Computed values

r2SCAN on HSE06 geometries run on monoclinic InGaZnO4 in P2/m, Re(Ga) center, spin-1 center with charge +2 and pseudo-Cs symmetry, Ga/Zn row-ordered model finished: total net spin on gallium atoms = 0.01 electrons, total net spin on indium atoms = 0.02 electrons, total net spin on oxygen atoms = 0.57 electrons, total net spin on rhenium atoms = 1.39 electrons, total net spin on zinc atoms = 0.01 electrons
HSE06 run on an As dangling bond (backed by one Al, one Ga and one In) with added S near the interface of Al2O3 on As-terminated In0.5Ga0.5As(001), 0.8 Å into the In0.5Ga0.5As from interface 2, the lower As-terminated (001) face of In0.5Ga0.5As against Al2O3 (remark: one site in one model; the defect moves or rebonds away from this site; the site was built around H, so may be tight; a lower structure may be missing; the passivant also bonds to other atoms; not checked against measurements) finished: binding energy with respect to atomic S (positive = exothermic binding), q = +1 → +1 = 2.74 eV, energy cost of removing the bound S as a free atom with the Fermi energy at the valence band edge Ev of In0.5Ga0.5As = 2.83 eV